r²SCAN+rVV10 run on T-phase (P42/nmc) Hf0.5Zr0.5O2 (101) film with 6 layers of metal ions and vacuum on both sides, indexed on a 3.6 × 3.6 × 5.2 Å cell, Hf and Zr in alternate planes, bare, doped with 2 Ga for Hf and 1 O vacancy per 45 Å² cell, dopants in the middle layers (remark: not checked against measurements; the doped film is only metastable) finished: E_sol(Ga) per Ga, β-Ga2O3 absorbed, monoclinic HfO2 expelled = 0.909 eV per Ga, magnitude of the doping-induced change in the vacuum-level step = 0.08 eV
HSE06 hybrid DFT run on sapphire (Al2O3), silicon atom occupying an aluminum lattice site paired with a zinc atom occupying an aluminum lattice site, charge -1, spin 1/2, about C1 symmetry, nucleus: Si with 3 O at 1.68 to 1.74 Å, part of the defect and with the most spin (remark: this charge is never the stable one; the isotropic part lacks core polarization) finished: Fermi-contact hyperfine coupling a for silicon-29 = -2510 MHz, anisotropic ²⁹Si hyperfine constant b (A∥ = a + 2b) = -46.9 MHz
PBEsol on HSE06 geometries run on a-HfO2/a-In3GaZn2O8 stack, O vacancy with added 2 H (charge +4; 0.3 Å into the amorphous In3GaZn2O8 from the interface; nearest its centre are O at 1.1 Å, Zn at 1.3 Å and H at 2.4 Å) in a stack (remark: atoms' shifts narrowly missed their lab check; one small model of the interface; includes a wider rearrangement of the stack; the passivant doesn't stay bonded at the defect) finished: defect-induced initial-state Hf 4f core-level shift for one atom 3.2 Å from the defect center = 0.86 eV, defect-induced initial-state O 1s core-level shift for one atom 3.4 Å from the defect center = 1.77 eV, defect-induced initial-state Ga 2p core-level shift for one atom 3.7 Å from the defect center = 0.80 eV, defect-induced initial-state O 1s core-level shift for one atom 3.7 Å from the defect center = 0.32 eV, defect-induced initial-state O 1s core-level shift for one atom 3.8 Å from the defect center = 0.83 eV, defect-induced initial-state In 3d core-level shift for one atom 4.0 Å from the defect center = 0.27 eV
LAK with a full core hole on r²SCAN geometries run on amorphous In-Ga mixed oxide with a molar In-to-Ga ratio of 1:5, O atom (neighbours Ga at 1.79 Å (which has 4 O), Ga at 1.82 Å (4 O); 3.7 Å from the defect) at an O vacancy (charge +2; the missing O was bonded to 4 Ga; nearest metals Ga at 2.2 Å, Ga at 2.2 Å, Ga at 2.5 Å, Ga at 2.7 Å and Ga at 3.5 Å), 1 eV broadening, energy scale calibrated to ZnO's measured peak (remark: such values missed their lab check; a learned potential made the glass) finished: oxygen K-edge XAS onset (0.25 Mb cross-section threshold) = 531.62 eV, intensity-weighted mean energy of the O K-edge absorption (528–548 eV) = 538.31 eV, O K-edge XAS peak position (1st of 4 peaks) = 535.0 eV, O K-edge absorption peak energy (2nd of 4 peaks) = 538.9 eV, E_peak (O K-edge absorption, peak 3 of 4) = 543.1 eV, position of the 4th of 4 absorption peaks at the O K edge = 546.5 eV
HSE06 hybrid DFT run on GaAs, nitrogen atom occupying an arsenic lattice site paired with a silicon atom occupying a gallium lattice site, in its lowest form at each charge (remark: the pair may not be bound) finished: defect relaxation volume in charge state +1 at EF = E_VBM = -33.1 Å^3, ΔV_rel (q = +1, EF = EC) = -14.2 Å^3, sensitivity of the defect formation energy to biaxial tensile strain in the (001) plane, charge state +1, electron chemical potential at the VBM = 171 meV/%, strain sensitivity of the defect formation energy under [110] uniaxial tensile stress, signed minimum over orientations (q = +1, Fermi level at VBM) = 77 meV/%, max. dE_f/dε over orientations (uniaxial stress ∥ [110], tensile ε > 0, q = +1, EF = E_VBM) = 90 meV/%
r²SCAN on HSE06 geometries run on cubic Y2O3 (Ia-3), Si on Y's site next to Zr on Y's site, charge +1, spin 1/2, on the Y site with 6 O at a mean 2.28 Å and the Y site with 6 O at a mean 2.28 Å, about C1 symmetry, nucleus: O with 3 Y at 2.25 to 2.28 Å and 1 Zr at 2.27 Å, 2.27 Å from the atom with the most spin (remark: this charge is never the stable one; in a test radical the isotropic part was over 25% off the all-electron value) finished: isotropic hyperfine interaction with the oxygen-17 nucleus = -16.2 MHz, electron–nuclear dipolar coupling constant T for ¹⁷O (A∥ = A_iso + 2T) = -4.66 MHz
PBEsol on HSE06 geometries run on HfZrO4 (Pc), carbon atom occupying an oxygen lattice site paired with a tantalum atom occupying a hafnium lattice site, polar orthorhombic phase, Hf and Zr in alternate (001) planes, charge 0, spin 1/2, on the O site with 2 Hf and 1 Zr at a mean 2.11 Å, about C1 symmetry, nucleus: Hf with 6 O at 2.05 to 2.25 Å and 1 C at 2.23 Å, 2.23 Å from the atom with the most spin (remark: hardly checked against measurements for such a metal; this charge is never the stable one; the isotropic part lacks core polarization) finished: Hf-177 isotropic HFCC = -8.95 MHz, dipolar ¹⁷⁷Hf hyperfine coupling constant T (A∥ = a_iso + 2T) = 0.58 MHz
rev-vdW-DF2 run on the reaction Ru(CH2CHCHCH2)(PhEt)* → Ru(cyclo[C(CH2CH2)CHCHCHCHCH])(CH2CHCHCH2)* + H* on Ru(10-15) precovered with 5.9 CO per nm², 1.69 nm² cell, PhEt: ethylbenzene finished: length of the breaking C-H bond in the transition state = 1.63 Å, modulus of the imaginary harmonic frequency of the transition structure on a rigid slab = 886 1/cm, Bader charge on the adsorbate in the transition state (net) = -0.28 e, ΔE_ZPE‡ for the forward reaction = -0.14 eV
TASK run on O interstitial at the SiO2/Si0.75Ge0.25(001) interface (Si0.75Ge0.25 strained to Si), 3.7 Å into the amorphous SiO2 from interface 2, bonded to 1 O + 1 Si at charge 0, bonded to 2 Si at charge -2 (remark: one site in one model; the defect moves or rebonds away from this site; its depth differs with its charge; the same calculation in HSE06 missed its lab check) finished: Hubbard U of the defect level, U_eff, with q = -1 as the middle charge state = 1.15 eV
r2SCAN meta-GGA run on a-InGaZnO (In:Ga:Zn = 3:2:1), O atom (bonded to 3 In and 1 Zn; 3.64 Å from the defect) at an O vacancy with one H 2.8 Å away (charge -1; as H on metal; the missing O was bonded to 4 In; the metals nearest to the vacant site are In at 1.7 Å, In at 2.0 Å, In at 2.2 Å, In at 2.4 Å and Ga at 3.4 Å) (remark: such values missed their lab check; a learned potential made the glass; it may ionize in a larger cell; metals trap two of the electrons, and in HSE06 such forms are almost never as stable as charge +1) finished: ¹⁷O QCC (C_Q) = 3.26 MHz, quadrupolar asymmetry parameter ηQ = 0.49
RPBE//r²SCAN+rVV10 run on Si(110) surface with each topmost Si atom bonded to one H atom, etch step (*Si)SiCl3 → *SiCl + SiCl2(g) (SiCl2 leaving; once the site has reacted with 2 HCl), 1.25 nm² cell (remark: r2SCAN+rVV10 missed its lab check on desorption; may include the relief of strain in an etched pit; other bonds change too) finished: desorption energy of the gas-phase product = -0.22 eV
rev-vdW-DF2//r²SCAN+rVV10 run on Ge(110) surface with all other surface sites capped by H, reaction InCl3(g) → InCl2* + Cl* (dissociative adsorption) at two bonded surface atoms (bare Ge and bare Ge), 1.36 nm² cell (remark: not checked against measurements) finished: E_ads before reaction (negative = bound) = -1.07 eV, reaction energy ΔE, separated reactants → product = -1.97 eV